Simulation summary

r2SCAN run on Pt2MnSi (Cmcm) finished: shear modulus = 65 GPa, Young's modulus = 174 GPa
r2SCAN run on Y2AuGe (Amm2) finished: shear modulus = 49 GPa, Young's modulus = 125 GPa
r2SCAN run on Lu3Au3Sb4 (I-43d) finished: shear modulus = 41 GPa, Young's modulus = 108 GPa
r²SCAN+rVV10 run on MgHgTe2 (I-42d) finished: shear modulus = 13 GPa, Young's modulus = 35 GPa
r2SCAN run on DyAl2Ge2 (P-3m1) finished: shear modulus = 40 GPa, Young's modulus = 104 GPa
r2SCAN run on DyCu2Al (P6_3/mmc) finished: shear modulus = 43 GPa, Young's modulus = 113 GPa
r2SCAN run on Ni9In3H2 (P-3m1) finished: shear modulus = 74 GPa, Young's modulus = 196 GPa
r²SCAN+rVV10 run on La5RhIn2 (Pbam) finished: shear modulus = 16 GPa, Young's modulus = 43 GPa
PBEsol run on orthorhombic tungsten semicarbide finished: shear modulus = 180 GPa, Young's modulus = 462 GPa [expt.: W2C (phase not stated): Young's modulus 420.58 GPa]
PBEsol run on Ti3Ge2 (P4/mbm) finished: shear modulus = 97 GPa, Young's modulus = 238 GPa
r2SCAN run on Y3Zr2N4 (P-3m1) finished: shear modulus = 76 GPa, Young's modulus = 194 GPa
r2SCAN run on AgAsS (Pnma) finished: shear modulus = 13 GPa, Young's modulus = 36 GPa
r²SCAN+D4 run on GaSiTe (R-3m) finished: shear modulus = 23 GPa, Young's modulus = 57 GPa
r2SCAN run on Pt2Mo-type MoNi2 finished: shear modulus = 103 GPa, Young's modulus = 272 GPa
r2SCAN run on MgTi2O5 (C2/c) finished: shear modulus = 89 GPa, Young's modulus = 229 GPa [expt.: MgTi2O5 (Cmcm): Young's modulus 250 GPa (298 K)]
r²SCAN+rVV10 run on B2 ScPd finished: shear modulus = 42 GPa, Young's modulus = 113 GPa
r2SCAN run on Na2HgSiO4 (I-42m) finished: shear modulus = 28 GPa, Young's modulus = 77 GPa
r²SCAN+rVV10 run on PbSn3 (P-4m2) finished: shear modulus = 20 GPa, Young's modulus = 51 GPa
r²SCAN+rVV10 run on Y2Bi (P4/nmm) finished: shear modulus = 36 GPa, Young's modulus = 90 GPa
r2SCAN run on Zr7Ir3 (P6_3mc) finished: shear modulus = 37 GPa, Young's modulus = 100 GPa
r2SCAN run on Sr3Al3Ge2SbO14 (P321) finished: shear modulus = 52 GPa, Young's modulus = 133.7 GPa
r2SCAN run on Mn6AlSi (C2/m) finished: shear modulus = 66 GPa, Young's modulus = 161 GPa
r2SCAN run on Cu2ZrIn (Fm-3m) finished: shear modulus = 56 GPa, Young's modulus = 147 GPa
r2SCAN run on FeTiTe (F-43m) finished: shear modulus = 83 GPa, Young's modulus = 212 GPa